Compound; Symmetry; Case; Method; Remark; Result
PtSe6Ti3; R-3; neutral oxygen interstitial defect (O_i), 30-atom cell; r²SCAN; doubtful: the average over energy may be far from the value at the Fermi level itself, and can even change the other way; density of states N(E) averaged over approximately E_F ± 0.4 eV 0.480 states/eV per atom
L12 Fe3Ga; -; mercury incorporated on the gallium sublattice (Hg_Ga), 1 in 8; TM; doubtful; "density of states N(E) averaged over approximately E_F ± 0.4 eV 1.130 states/eV per atom; spin polarisation of the electronic states near the Fermi level -2.62 %; total spin magnetic moment of the cell 3.182 μB; highest spin moment of any atom 2.403 μB"
Co2Ge2Lu; I4/mmm; -; r²SCAN+SOC; -; density of states N(E) averaged over approximately E_F ± 0.4 eV 0.549 states/eV per atom
Nb7P8Ta; Cmm2; -; AM05; -; density of states N(E) averaged over approximately E_F ± 0.4 eV 0.250 states/eV per atom